Calculated properties

crystal  symmetry  system  theory  remark  ²⁹Si a_iso [MHz]  anisotropic ²⁹Si hyperfine constant b (A∥ = a + 2b) [MHz]
hafnium silicate  I41/amd  Co_{Hf}, charge -2, spin 3/2, about Cs symmetry, nucleus: Si with 4 O at 1.60 to 1.63 Å, 3.49 Å from the atom with the most spin  PBEsol on HSE06 geometries  the isotropic part lacks core polarization  -4.21  -0.60